{"compound": "Rb2S (010) surface", "space_group": "Pnma", "system": "5.0 Å slab", "method": "PBE0@PBE", "ionization potential [eV]": 3.3}
{"compound": "HfZrS2Se2", "space_group": "C2/m", "system": "two-dimensional (2D) nanosheet, 2-layer-thick film", "method": "PBE+D3(BJ)", "ionization potential [eV]": 5.7}
{"compound": "W2Mo", "system": "(001) slab, ca. 14 Å thick", "method": "r2SCAN meta-GGA", "work function φ [eV]": 4.1}
{"compound": "GeBiSbTe4", "space_group": "R3m", "system": "sheet, 1 layer", "method": "rev-vdW-DF2", "calculated band gap E_g [eV]": 0.4, "experiment": "bulk GeBiSbTe4 (trigonal, R-3m): band gap 0.2 eV"}
{"compound": "Hf2ZrTiN4", "space_group": "P-1", "system": "point defect S_N (next to 3 Hf, 1 Ti and 2 Zr), 1/16 substitution", "method": "r2SCAN meta-GGA", "average DOS within approximately ±0.4 eV of the Fermi level [states/eV per atom]": 0.366}
{"compound": "ordered Ga0.5Al0.5As (11-20) surface", "space_group": "P3m1", "system": "8.0 Å slab", "method": "HSE06@PBE", "E_vac − E_CBM [eV]": 3.7}
{"compound": "Al2GaAs3 (100) surface", "space_group": "I-4m2", "system": "8.0 Å slab", "method": "DFT (PBE)", "calculated direct band gap [eV]": 1.534}
{"compound": "As2Se3", "space_group": "C2/m", "system": "two-dimensional (2D) nanosheet, 2-layer-thick film", "method": "PBE+D3(BJ)", "mean nearest-neighbor separation [angstrom]": 2.527, "vertical distance between the top and bottom atoms [angstrom]": 12.42, "average spacing between adjacent layers [angstrom]": 6.617}